1. Ga4V2Zr (I4/mmm): HSE06 hybrid DFT formation energy -0.49 eV per atom
2. Al4IrPt4Rh (C2/m): r2SCAN meta-GGA density 13.04 g/cm³, mean distance to the nearest neighbour 2.512 Å, lattice constant a 12.53 Å, lattice constant b 4.107 Å, lattice constant c 7.113 Å, β of the conventional cell 124.6 °
3. Li3Lu2Pb3Pt3Sc (Imm2): r2SCAN meta-GGA lowest optical phonon at the zone centre (negative if imaginary) 47.51 cm⁻¹
4. AuIn4Pd2 (C2/m), +1.5% shear deformation between [010] and [001]: HSE06 hybrid DFT computed band gap 0.00 eV
5. NbAg4 (I4/m), -3% biaxial strain in the (001) plane: BEEF-vdW (remark: without LO-TO splitting) highest zone-center phonon 180 cm⁻¹
6. AlAuSe2 (P-4m2): DFT-LDA formation energy -0.31 eV per atom
7. GeMn2SiY (I4mm): PBEsol+SOC magnetic moment 0.71 μB per atom
8. AlN3ScY (C2/m): RS-DDH computed band gap 1.28 eV